{"formula": "HfPtGe", "sg": "Pnma", "case": "neutral Pt interstitial, 24-atom cell", "xc": "DFT-r2SCAN", "theoretical occupied-unoccupied gap [eV]": 0.000}
{"formula": "CoPdPt2Cu10", "sg": "Pm, #6", "xc": "DFT-HSE06", "remark": "doubtful: it includes the strain energy of another functional's geometry", "formation energy [eV per atom]": -0.1}
{"formula": "A15 V3Al", "case": "substitutional Ge on the Al site (Ge_Al), 12.5% Ge doping", "xc": "BLYP", "DOS near E_F (about ±0.4 eV) [states/eV per atom]": 1.488}
{"formula": "Co4PtAl5", "sg": "P4/mmm, #123", "case": "neutral vacancy on the Al sublattice (V_Al) (site 1 of 3), 40-atom supercell, referenced to the pure elements", "xc": "MACE-MPA-0 (machine-learned potential)", "formation energy E_f [eV]": 3.2}
{"formula": "Co7Pt", "sg": "Fm-3m, #225", "case": "substitutional Pd on the Pt site (Pd_Pt), on 1 of 4 sublattice sites", "xc": "PBEsol+DMFT", "largest screened d-shell local moment in the paramagnetic phase [μB]": 1.082, "max. d-shell μ_inst [μB]": 1.724}
{"formula": "Tl2Hg3Se4", "sg": "C2/c, #15", "case": "neutral Hg antisite on the Tl site (Hg_Tl), 36-atom supercell, referenced to the pure elements", "xc": "WC", "remark": "doubtful: it includes the strain energy of another functional's geometry", "formation energy E_f [eV]": 1.2}
{"formula": "Pt2Ge", "sg": "P31m, #157", "xc": "DFT-r2SCAN", "DOS near E_F (about ±0.4 eV) [states/eV per atom]": 0.228}
{"formula": "AlB2-type TiB2", "sg": "P6/mmm, #191", "xc": "DFT-r2SCAN", "DOS near E_F (about ±0.2 eV) [states/eV per atom]": 0.134}
{"formula": "Ca5Ga2Al", "sg": "Fmmm, #69", "case": "neutral He at an interstitial site (He_i), 32-atom supercell, referenced to the pure elements", "xc": "r2SCAN-L", "remark": "doubtful: it includes the strain energy of another functional's geometry", "formation energy E_f [eV]": 0.5}
{"formula": "Nb6CN2", "sg": "P-31m, #162", "case": "(10-10) surface, film thickness 4.6 Å", "xc": "DFT-HSE06", "theoretical band-gap energy [eV]": 0.0}
{"formula": "Ba2AuCu", "sg": "Amm2", "case": "neutral Au vacancy, 24-atom cell", "xc": "DFT-r2SCAN", "largest displacement of a host atom [Å]": 0.275}
{"formula": "NiPd2Sn4", "sg": "P1, #1", "xc": "optB88-vdW", "remark": "doubtful: it includes the strain energy of another functional's geometry", "alloy formation enthalpy from the C2/m parent compounds Ni3Sn4 and Pd3Sn4 [meV/atom]": 10.54}
{"formula": "Cu3Au-type PdCu3", "xc": "TM", "DOS near E_F (about ±0.4 eV) [states/eV per atom]": 0.392}
{"formula": "Ag8Ga", "sg": "I4/mmm, #139", "xc": "SevenNet-l3i5 (machine-learned potential)", "remark": "without LO-TO splitting", "highest-frequency Γ mode without LO–TO splitting [cm-1]": 133}
{"formula": "Cu2Sn3", "sg": "P63/mmc, #194", "xc": "DFT (LDA)", "DOS near E_F (about ±0.2 eV) [states/eV per atom]": 0.411}
{"formula": "K2LiRhF6", "sg": "Fm-3m, #225", "xc": "SevenNet-0 (machine-learned potential)", "Hill shear modulus [GPa]": 16.04, "Young's modulus (Voigt–Reuss–Hill average) [GPa]": 43.35, "elastic constant C11 [GPa]": 58.29, "elastic constant C12 [GPa]": 43.64, "elastic constant C44 [GPa]": 26.92, "Voigt-Reuss-Hill Poisson ratio ν_VRH": 0.351}
{"formula": "BaV2F6", "sg": "P-31m, #162", "case": "(11-20) surface, film thickness 8.3 Å", "xc": "DFT-r2SCAN", "remark": "not the ground state", "CBM depth below vacuum [eV]": 2.1}
{"formula": "CsCo2S2", "sg": "I4/mmm, #139", "case": "(100) surface, film thickness 7.4 Å", "xc": "PBEsol+DMFT", "largest screened d-shell local moment in the paramagnetic phase [μB]": 0.542, "max. d-shell μ_inst [μB]": 1.516, "mass enhancement m*/m": 1.619}
{"formula": "CdSnS2", "sg": "P63mc, #186", "case": "(10-10) surface, film thickness 14.1 Å", "xc": "HISS", "remark": "doubtful: the cells may differ in a second way, such as a distortion that only some of them made, so their differences needn't come from the stated change", "theoretical E_g (direct) [eV]": 1.980}
{"formula": "YRh7", "sg": "Fm-3m, #225", "case": "substitutional Ru on the Rh site (Ru_Rh) (next to 12 Rh), on 1 of 28 sublattice sites", "xc": "DFT-r2SCAN", "DOS near E_F (about ±0.4 eV) [states/eV per atom]": 0.962}
{"formula": "PtSe2", "sg": "R-3m, #166", "case": "atomically thin sheet, thickness of 2 layers", "xc": "optB88-vdW", "CBM depth below vacuum [eV]": 4.6}
{"formula": "MoIr5Al4", "sg": "P4/mmm, #123", "case": "(101) surface, film thickness 11.4 Å", "xc": "DFT-r2SCAN", "γ_surf [J/m²]": 2.9}
{"formula": "Fe6Co", "sg": "I4/mmm", "case": "(110) surface, 9.9 Å film", "xc": "DFT-r2SCAN", "magnetic moment [μB/atom]": 2.6}
{"formula": "Ir2CuO6", "sg": "P42/mnm", "xc": "SevenNet-l3i5 (machine-learned potential)", "average volume per atom [Å³/atom]": 11}